Q: What does r²SCAN give for ordered Mg0.5Cd0.5S (010) (Pmc2_1) (21.1 Å slab)?
A: The E_surf is 0.5 J m⁻².

Task: estimate the r²SCAN result for calcium metavanadate (C2/c) (remark: doubtful).
Answer: directionally averaged hole effective mass (harmonic mean) 3.096 m_0

Task: estimate the AM05 result for a neutral Y-on-Nb antisite in YNbAsO (P4/nmm) (32-site supercell, all Δμ = 0 relative to the elemental phases) (remark: doubtful: it includes the strain energy of another functional's geometry).
Answer: E_form 0.5 eV

Task: estimate the vdW-DF3-opt1 result for Ti4Nb4Mo7Pb (Cmmm) (dopant pair: middle).
Answer: near-Fermi-level density of states (DOS, window half-width ≈ 0.4 eV) 0.963 states/eV per atom

Task: estimate the HSE result for a substitutional Sn impurity at the Al site in Ga5AlAs2Sb4 (Pm) (1 out of 4).
Answer: calculated largest eigenvalue gap in the neighborhood of the Fermi level 0.429 eV and calculated HOMO-LUMO energy gap ΔEHL 0.000 eV

Q: What does r²SCAN give for a neutral Cl-on-S antisite in a sheet of AlSCl (36-site supercell, all Δμ = 0 relative to the elemental phases)?
A: The E_form is 2.6 eV.

Q: What does r²SCAN give for Zr2NbCN2 (110) (I4/mmm) (9.0 Å slab)?
A: The mean distance to the closest neighbouring atom is 2.172 angstrom, the z_max − z_min of the slab's atomic positions is 6.926 angstrom and the shortest nearest-neighbor distance is 2.039 angstrom.

Task: estimate the r²SCAN-L result for a neutral vacant Ag site (site 2 of 2) in Sc5Ag4In (P4/mmm) (40 atoms/cell).
Answer: near-Fermi-level density of states (DOS, window half-width ≈ 0.4 eV) 0.979 states/eV per atom

Task: estimate the GGA-PBEsol result for a substitutional Sb impurity at the Se site in Cu2InSeS2 (Cc) (1 out of 6).
Answer: energy of substitution 1.1 eV

Q: What does r²SCAN+D4 give for a neutral vacant O site (site 8 of 12) in CdGa5Al5O16 (Cm) (27-site supercell, all Δμ = 0 relative to the elemental phases)?
A: The E_form is 5.6 eV.

Q: What does rSCAN give for a neutral vacant Ge site in HfGeSiN4 (I2_12_12_1) (28-site supercell, all Δμ = 0 relative to the elemental phases) (remark: doubtful: it includes the strain energy of another functional's geometry)?
A: The E_form is 5.9 eV.

Q: What does GGA-PBEsol give for a substitutional Cl impurity at the S site (site 1 of 6) in NaNbS6 (Cc) (1 out of 24)?
A: The calculated HOMO-LUMO energy gap ΔEHL is 0.146 eV.

Q: What does SevenNet-0+D3(BJ) (machine-learned potential) give for a substitutional Cl impurity at the S site in ordered Mg0.5Cd0.5S0.5Te0.5 (I2_12_12_1) (1 out of 8)?
A: The energy of substitution is -0.6 eV.

Task: estimate the MS1 result for MgPbSe2 (100) (C2/m) (16.2 Å slab).
Answer: calculated direct band gap 1.430 eV

Q: What does optB86b-vdW give for a neutral vacant P site (site 2 of 2) in Al7P2As3Sb2 (R3m) (56 atoms/cell)?
A: The calculated HOMO-LUMO energy gap ΔEHL is 0.000 eV.

Q: What does HSE give for a substitutional Lu impurity at the Ca site in CaCdC2O6 (R-3) (1 out of 4) (remark: doubtful: it includes the strain energy of another functional's geometry)?
A: The energy of substitution is 1.3 eV.

Task: estimate the HSE result for Rh substituting for Co in a sheet of CoAlCl6 (1 in 4).
Answer: ionization energy 8.2 eV

Task: estimate the PET-MAD-S 1.6 (machine-learned potential) result for a substitutional Cd impurity at the Ga site in CaMg5Ga2 (Immm) (1 out of 6) (remark: doubtful: it relaxed to a cell whose proportions differ from the given one's by over 8%).
Answer: energy of substitution 0.5 eV

Q: What does mTASK give for BeZnS2 (010) (Pmc2_1) (12.5 Å slab)?
A: The EA is 1.5 eV.

Q: What does r²SCAN give for the neutral Cl self-interstitial in KTlCl2 (R-3m) (28 atoms/cell)?
A: The largest displacement of a host atom is 0.775 angstrom.

Q: What does DFT-LDA give for a substitutional Pd impurity at the Cu site in LaCu2Al3 (P6/mmm) (1 out of 18)?
A: The near-Fermi-level density of states (DOS, window half-width ≈ 0.4 eV) is 0.343 states/eV per atom.

Task: estimate the HSE result for a neutral Zn-on-Mg antisite (next to 2 Zn) in SrMg4Zn (Pmma) (24 atoms/cell).
Answer: near-Fermi-level density of states (DOS, window half-width ≈ 0.4 eV) 0.431 states/eV per atom

Q: What does GGA-PBEsol give for a (110) film of Mg4ZnGa (about 12 Å thick, with silicon in place of the outermost gallium) (remark: doubtful)?
A: The WF is 3.9 eV.

Task: estimate the DFT-LDA result for the (100) surface of Ir3Pt (I4/mmm) (7.7 Å film).
Answer: calculated band gap 0.0 eV

Task: estimate the r²SCAN result for Ba3Mg2As4 (010) (C2/m) (9.1 Å slab).
Answer: ionization energy 2.9 eV

Task: estimate the BEEF-vdW result for BaIr (11-20) (P6_3/mmc) (5.3 Å slab) (remark: doubtful).
Answer: near-Fermi-level density of states (DOS, window half-width ≈ 0.2 eV) 0.640 states/eV per atom

Q: What does HSE give for a neutral Y-on-Ir antisite in Y2Ir3Ga (P6_3/mmc) (36-site supercell, all Δμ = 0 relative to the elemental phases) (remark: doubtful: it includes the strain energy of another functional's geometry)?
A: The E_form is 2.5 eV.

Q: What does r²SCAN give for Mg4IrNiIn2 (P-6m2)?
A: The near-Fermi-level density of states (DOS, window half-width ≈ 0.4 eV) is 0.463 states/eV per atom.

Q: What does AM05 give for a substitutional Br impurity at the F site (2-fold site) in FeAg3F7 (Cmmm) (14.3% Br doping) (remark: not the ground state)?
A: The near-Fermi-level density of states (DOS, window half-width ≈ 0.4 eV) is 0.621 states/eV per atom, the spin polarization ratio near the Fermi energy is 11.64 %, the total spin moment per cell is 4.059 μ_B and the largest local spin magnetic moment μ_spin is 3.623 μ_B.

Task: estimate the r²SCAN+D4 result for a neutral Se-on-Te antisite (site 4 of 4) in In3Ga5Te4Se4 (Pm) (32-atom cell, from the pure elements).
Answer: E_form -0.4 eV

Q: What does HSE give for the (11-20) surface of NaAgCdSe2 (P3m1) (6.5 Å film)?
A: The EA is 3.4 eV.

Q: What does r²SCAN give for PtPdSi (010) (Amm2) (9.3 Å slab) (remark: doubtful: the cells may differ in a second way, such as a distortion that only some of them made, so their differences needn't come from the stated change)?
A: The z_max − z_min of the slab's atomic positions is 8.155 angstrom.